Formula  Space group  Case  Method  Remark  Energy of substitution [eV]
ordered Cd0.4Hg0.6Se0.6Te0.4  Cm  P(Se) (site 3 of 3), 1/9 substitution  AM05  doubtful: it includes the strain energy of another functional's geometry  1.2
Ge5Si2C  Cmm2  N substituting for C, 1 in 4  PET-OMAD-S (machine-learned potential)  -  -0.5
InSbTe2  P4/mmm  Si(Sb), 1/8 substitution  HSE  doubtful: it includes the strain energy of another functional's geometry  1.0
BaSi2  P4332  N substituting for Si, 1 in 32  MS-PBEl  doubtful: it includes the strain energy of another functional's geometry  1.9
CsCl-type PdCu  -  Al(Cu), 1/16 substitution  PET-OMAD-S (machine-learned potential)  -  -2.6
Bi2O2Te  I4/mmm  As substituting for Te, 1 in 5  MACE-MPA-0 (machine-learned potential)  -  1.6
Hf-Pd-Ag compound HfPd2Ag  P4/mmm  Sc(Hf), 1/8 substitution  r²SCAN+SOC  doubtful: it includes the strain energy of another functional's geometry  -0.5
Nb-In compound Nb3In  Pm-3n  Hg(In), 1/8 substitution  LDA  -  0.2
PbCd3SSe3  Pmm2  Sb(Pb), 1/4 substitution  r²SCAN  -  1.3
AuBiOSe  P21  As(Se) (site 1 of 2), 1/8 substitution  GGA-PBEsol  -  1.1
palladium gold selenide (Pd2AuSe3)  P-3m1  Cu(Au), 1/6 substitution  PET-OMAD-S (machine-learned potential)  -  0.2
lanthanum copper zinc silicide (La2Cu4ZnSi3)  C222  As(Si) (4-fold site), 1/9 substitution  GGA-PBEsol  -  -0.3
Ca2AgO6I  R3  Pd(Ag), 1/4 substitution  HSE  doubtful: it includes the strain energy of another functional's geometry  1.0
MoSi2-type Ti2Pd  I4/mmm  Ir substituting for Ti, 1 in 18  HSE  -  -0.4
ScV4Al8  I4/mmm  Zn substituting for Al (10-fold site), 1 in 16  PET-OMat-S (machine-learned potential)  -  0.6
ordered In0.25Ga0.5Al0.25Sb  P-42m  Hg(Ga), 1/8 substitution  MACE-MPA-0 (machine-learned potential)  -  0.6